{"formula": "Ag2B2Se3S", "sg": "C2", "xc": "DFT-r2SCAN", "field gradient Vzz (S) [×10²¹ V/m²]": -11.7, "field gradient's asymmetry (S)": 0.94, "quadrupole coupling size (S) [MHz]": 19.6, "highest NQR line (S) [MHz]": 11.1}
{"formula": "Na2AlSi3O8(OH)", "sg": "P-1", "xc": "DFT-r2SCAN", "field gradient Vzz (Al) [×10²¹ V/m²]": -0.81, "field gradient's asymmetry (Al)": 0.80, "quadrupole coupling size (Al) [MHz]": 2.88, "highest NQR line (Al) [MHz]": 0.787, "field gradient Vzz (H) [×10²¹ V/m²]": 1.67, "field gradient's asymmetry (H)": 0.09}
{"formula": "Y2NiTe", "sg": "Cmcm", "xc": "DFT-r2SCAN", "field gradient Vzz (Ni) [×10²¹ V/m²]": 4.49, "field gradient's asymmetry (Ni)": 0.80, "quadrupole coupling size (Ni) [MHz]": 17.6, "highest NQR line (Ni) [MHz]": 9.68, "field gradient Vzz (Te) [×10²¹ V/m²]": 3.46, "field gradient's asymmetry (Te)": 0.41}
{"formula": "C3H9Li2NO7S", "sg": "P-1", "xc": "r²SCAN+rVV10", "field gradient Vzz (N) [×10²¹ V/m²]": 1.83, "field gradient's asymmetry (N)": 0.22, "quadrupole coupling size (N) [MHz]": 0.907, "highest NQR line (N) [MHz]": 0.730, "field gradient Vzz (S) [×10²¹ V/m²]": -1.71, "field gradient's asymmetry (S)": 0.42}
{"formula": "Y2AuSi", "sg": "P21/m", "xc": "DFT-r2SCAN", "field gradient Vzz (Si) [×10²¹ V/m²]": -0.87, "field gradient's asymmetry (Si)": 0.65}
{"formula": "SrSnAs", "sg": "P4/nmm", "xc": "r²SCAN+rVV10", "field gradient Vzz (As) [×10²¹ V/m²]": 18.1, "field gradient's asymmetry (As)": 0.00, "quadrupole coupling size (As) [MHz]": 136, "highest NQR line (As) [MHz]": 68.0}
{"formula": "Ag4ZnGa3", "sg": "Immm", "xc": "DFT-r2SCAN", "field gradient Vzz (Zn) [×10²¹ V/m²]": 5.06, "field gradient's asymmetry (Zn)": 0.18, "quadrupole coupling size (Zn) [MHz]": 14.9, "highest NQR line (Zn) [MHz]": 4.45}
{"formula": "Co3Ni", "sg": "R-3m", "xc": "DFT-r2SCAN", "field gradient Vzz (Ni) [×10²¹ V/m²]": -0.01}